Computed values

Al4AsTe3 (#139) by SevenNet-0 (machine-learned potential) -> heat of formation -0.1 eV/atom
Y2CdCu (P4/mmm) by PET-MAD-S 1.6 (machine-learned potential) -> incompressibility 62 GPa